Computed values

When TlCsSiSe2S (space group C2/m) is calculated with HSE06, the computed E_gap is 3.07 eV.
When NaFeS2O8 (space group C2/m) is calculated with HSE06, the computed E_gap is 3.50 eV.
When BiAg2Sr2Sb (space group P-6m2) is calculated with HSE06, the computed E_gap is 0.21 eV.
We ran GW (G0W0@r2SCAN) on spinel In2MgO4 (space group Fd-3m) and found that its computed E_gap is 4.13 eV.
When CsNpOsO6 (space group Imma) is calculated with r2SCAN, the computed E_gap is 0.44 eV.
We ran HSE06 on CuAgCl6 (space group P-1) and found that its computed E_gap is 1.61 eV.
We ran HSE06 on CaFe2Se4O12 (space group P1) and found that its computed E_gap is 3.33 eV.
When UPbTl2Se4 (space group P2/m) is calculated with HSE06, the computed E_gap is 1.40 eV.
We ran HSE06 on PuK3Sb2Te6 (space group C2/m) and found that its computed E_gap is 1.92 eV.
We ran HSE06 on KNiScS3 (space group P21/m) and found that its computed E_gap is 1.39 eV.
We ran r2SCAN on Sc8CS4 (space group R-3m) and found that its computed E_gap is 0.00 eV.
We ran r2SCAN on ZnRb3Cs3F8 (space group R-3m) and found that its computed E_gap is 4.53 eV.
When NiP5O14 (space group P21/c) is calculated with r2SCAN+U, the computed E_gap is 0.35 eV.
When SnAu2Er2 (space group P42/mnm) is calculated with HSE06 (remark: 4f levels left out), the computed E_gap is 0.00 eV.
We ran HSE06 on Zr3N2 (space group R-3m) and found that its computed E_gap is 0.00 eV.
When Ir4Zn2SnGe (space group P4/mmm) is calculated with HSE06, the computed E_gap is 0.00 eV.